When KCo2O4 (I-4) is calculated with r²SCAN+U, the ΔEf is -1.2 eV per atom.
We ran r2SCAN on NbLi₂As₂ (P3̄m1) (remark: the magnetic order is undecided) and found that its magnetization M is 0.1 μB per atom.
When CrNaCl₃ (C222₁) is calculated with r²SCAN+U, the V/N is 24 Å³ per atom.
We ran r²SCAN+rVV10 on Fe₂Ba₄S₄I₅ (I4/m) and found that its calculated density is 4.86 g/cm^3, its E_hull (compound itself excluded from the hull) is -45 meV per atom and its crystal binding energy relative to isolated atoms is 4.34 eV per atom.
We ran r²SCAN+U on Co₃O₅B (P2/m) and found that its calculated density is 5.35 g/cm^3 and its E_hull (compound itself excluded from the hull) is 32 meV per atom.
When GdK₃F₆ (P2₁/m) is calculated with r²SCAN+rVV10 (remark: the magnetic order is undecided), the largest local moment is 6.83 Bohr magnetons, the magnetisation μ0M is 0.52 T and the E(lowest non-FM order) − E(FM) is 0.0 meV per magnetic atom.
When In₄PtK (P4/mmm) is calculated with r2SCAN, the V/N is 31 Å³ per atom.
We ran r2SCAN on Cd₅V₂TiB₄ (P6̄m2) and found that its rigidity modulus is 73 GPa and its Young modulus is 181 GPa.
When Os₂WMg (Fm3̄m) is calculated with r2SCAN, the V/N is 15 Å³ per atom.
When Mn₇HgO₁₂ (Im3̄) is calculated with r2SCAN, the largest local moment is 3.35 Bohr magnetons, the magnetisation μ0M is 1.57 T, the absolute DOS spin polarization at EF is 99 % and the E(lowest non-FM order) − E(FM) is 44.3 meV per magnetic atom.
We ran r2SCAN on Pd₂ScLi₂As₂ (R3̄m) and found that its V/N is 16 Å³ per atom.
When PtNi₅Co (Cm) is calculated with r2SCAN, the magnetization M is 0.9 μB per atom.
We ran r2SCAN on TiOF2 (P3121) and found that its magnetization M is 0.0 μB per atom.
We ran r2SCAN on Al₂SiCN₂ (P3m1) and found that its calculated density is 3.25 g/cm^3 and its crystal binding energy relative to isolated atoms is 5.99 eV per atom.
When ScAgRb₂F₆ (Fm3̄m) is calculated with r2SCAN, the calculated density is 4.24 g/cm^3, the E_hull (compound itself excluded from the hull) is -19 meV per atom and the crystal binding energy relative to isolated atoms is 4.56 eV per atom.
When Ir₂CeB₂ (Fddd) (temperature: 1200) is calculated with PET-OMat, the mean linear thermal expansion coefficient from 300 to 1200 K by molecular dynamics with a universal interatomic potential is 8.1 ×10⁻⁶ K⁻¹ and the difference between the highest and lowest axial thermal expansion coefficients over 300–1200 K from molecular dynamics with a universal machine-learning potential is 15.9 ×10⁻⁶ K⁻¹.